First-principles data

| crystal | space group | case | theory | hole mass (harmonic mean over directions) [m_e] |
|---|---|---|---|---|
| InS | P63/mmc | at 8 GPa | r2SCAN+D3(BJ) | 0.364 |
| Sc3Y2Ga2N7 | R3m, no. 160 | at 12 GPa | DFT-r2SCAN | 0.610 |